Calculated properties

PBEsol predicts that Hf2 O8 Si1 Zr1 (space group #111) (on the lattice of Hf2ZrTiO8) has a calculated smallest direct gap of 3.807 eV.

PBE0 predicts that K2Cd2STeSe (space group Cm) (-1.5% biaxial strain in the (001) plane) has a calculated smallest direct gap of 2.823 eV.

HSEsol predicts that intermetallic RuPtCuAl (space group #216) has a calculated band gap of 0.0 eV.

HSE06 gives As1 La1 O4 (space group #141) (-3% biaxial strain in the (001) plane) (remark: doubtful: two programs disagree under PBEsol) an energy relative to the unstrained cell of 16.98 meV/atom.

In experiments on Mn3Sn (P63/mmc), the band gap is 0 eV (a metal, no gap). HSE12 predicts that intermetallic Mn3Sn (space group #225) (remark: not the ground state) has a calculated band gap of 0.0 eV.

rigid-ion Morse (force field) predicts that BaSiO3 (space group P212121) (-1.2% biaxial strain in the (100) plane) has an energy relative to the unstrained cell of 1.239 meV/atom and a mean in-plane stress, positive in tension of -1.029 GPa.

r2SCAN predicts that intermetallic Mo2Al3 (space group #139) (at 3 GPa) has a change in volume of -1.871 %.

PBEsol gives intermetallic FeCo6Pt7 (space group #12) (+3% biaxial strain in the (001) plane) a magnetic moment of 1.2 μB/atom.

PBEsol gives intermetallic CoAg2Cu2 (space group #139) (+2% biaxial strain in the (001) plane, other dimensions held) a magnetic moment of 0.3 μB/atom.

optB88-vdW predicts that Nb4V4Ru4Al3Ga (space group P-43m) (on the lattice of Nb4Mn4Ru4Al3Ga) has a magnetic moment of 0.7 μB/atom.

optB88-vdW gives MgPd2Ag (space group Fm-3m) (remark: doubtful) a mean Fermi velocity of 9.138 10⁵ m/s.

SCAN predicts that Be1 Cd2 Hg1 Mg2 Se6 (space group #6) has an electron effective mass of 0.15 m_e.

PBEsol+DMFT gives intermetallic NiAg3 (space group #129) (on the lattice of NiPt3) a largest lasting moment of a d shell in the paramagnet of 0.290 μB, a largest instantaneous moment of a d shell of 1.008 μB and a mass enhancement of the quasiparticles of 1.814.

PET-OMAD-S+D3(BJ) (machine-learned potential) gives CdHgZn4Se6 (cadmium mercury zinc selenide) (space group #156) a bulk modulus of 62 GPa.

PBEsol gives Mg2HgCdSe4 (space group P3m1) a formation energy of -0.8 eV/atom.

HSE12s predicts that ordered Mg0.4Hg0.6S0.2Se0.8 (space group #160) has a calculated smallest direct gap of 0.853 eV.